{"formula": "PbTaSeS", "sg": "P31m, #157", "xc": "DFT-PBE", "enthalpy of mixing ΔH_mix from the P-6m2 end members TaPbSe2 and TaPbS2 [meV per atom]": -0.833}